Computed values

Compound; Theory; Remark; Energy change on exchange with a surface atom [eV]
a single Ru adatom on Cu(110); r2SCAN+rVV10; the adatom is metastable, as it's lower once it enters or rearranges the surface; -0.199
single cobalt adatom on cobalt (0001) with bismuth on a quarter of the top-layer lattice sites; RPBE; "the adatom is metastable, as it's lower once it enters or rearranges the surface; the added element's arrangement is assumed"; -1.591